Calculated properties

When Sr2CdAl7 [P-4m2] is calculated with hybrid DFT (HSE06), the mean atomic volume is 22.6 Å3/atom.
When PdNi3GeSi3 [R3] is calculated with SevenNet-0 (machine-learned potential), the wavenumber of the lowest-lying optical phonon at the Brillouin zone centre (negative if imaginary) is 80.52 1/cm.
We ran hybrid DFT (HSE06) on monoclinic ordered CdAlSi₀.₅Ge₀.₅O₄F [C2, #5] (-2.4% [010] uniaxial strain, lateral dimensions fixed) and found that its theoretical minimum direct energy gap is 4.646 eV, its elastic strain energy is 6.447 meV atom⁻¹ and its uniaxial stress σ (positive in tension) is -7.990 GPa.
We ran DFT (PBEsol) on orthorhombic Mo₃Rh₄Co [Cmm2, #35] and found that its density of electronic states g(E) within roughly 0.2 eV on either side of the Fermi level is 1.097 states/eV per atom, its modulus of rigidity (Hill average) is 115.8 GPa, its VRH Young's modulus is 305.4 GPa, its Poisson's ratio (Voigt–Reuss–Hill average) is 0.319, its longitudinal wave speed cL in a polycrystal is 6.179 km s⁻¹ and its transverse sound velocity vt of the polycrystalline aggregate is 3.185 km s⁻¹.
When hexagonal vanadium monoselenide (VSe) [P6₃/mmc, #194] ((0001) biaxial strain, ε∥ = +2%, ε⊥ = 0) is calculated with TASK (remark: not the ground state), the magnetization M is 1.50 μB per atom.
We ran rVV10 on hexagonal ordered Mg₀.₅Cd₀.₅Cl [P6₃/mmc, #194] (remark: without LO-TO splitting) and found that its highest Γ-point phonon frequency is 394 1/cm.
We ran SevenNet-0 (machine-learned potential) on rhombohedral Ga₇As₆Sb [R3m, #160] and found that its modulus of rigidity (Hill average) is 22.94 GPa, its VRH Young's modulus is 60.26 GPa, its second-order elastic constant C11 is 88.02 GPa, its second-order elastic constant C12 is 38.09 GPa, its second-order elastic constant C13 is 34.70 GPa and its second-order elastic constant C33 is 92.77 GPa.
We ran r2SCAN+rVV10 on monoclinic MoV₃O₈ [P2/m, #10] and found that its magnetization M is 0.34 μB per atom.